First-principles data

a free-standing (001) film of 6 cation layers cut from polar orthorhombic (Pca21) ZrO2, polar axis c, with 1 × (F⁻ added on the positive face and H⁺ added on the negative face) per 27 Å² cell by LDA on r²SCAN+rVV10 geometries (remark: not checked against measurements; rough, as the bare film leaves this phase) -> HF adsorption energy per pair of charges placed on the faces, relative to the clean slab (negative if exothermic) -1.663 eV
a free-standing (101) film of 8 cation layers cut from polar orthorhombic (Pca21) Hf0.5Zr0.5O2, polar axis c, Hf and Zr in alternate planes, with 1 × (O replaced by N on the positive face and O replaced by F on the negative face) per 37 Å² cell by LDA on r²SCAN+rVV10 geometries (remark: not checked against measurements; the bare film is only metastable) -> energy change from the bare film (per pair of charges put on the faces, taking up HF and NH3 and giving off H2O, negative if favorable) -0.053 eV
free-standing HfO2 slab (parent phase: polar orthorhombic Pca21, orientation: (011), cation layers: 8), polar along c, 1×2 lateral cell, O²⁻ excess on the positive face and equal deficit on the negative face, each 1 per 74 Å² by LDA on r²SCAN+rVV10 geometries (remark: not checked against measurements; the bare film is only metastable) -> surface charge-pair formation energy E_f with respect to the clean film (per pair, negative when favoured) -1.294 eV